First-principles data

| Compound | Method | Longest Si-H bond length within the adsorbate [Å] |
|---|---|---|
| SiH2N(CH3)2 adsorbed on Si-terminated TiSi(210) (axes b < c < a) | rev-vdW-DF2 | 1.57 |
| adsorbed SiH2N(CH3)2 on the Si-terminated (011) surface of MnP-type RhSi (axis convention b < a < c) | rev-vdW-DF2 | 1.59 |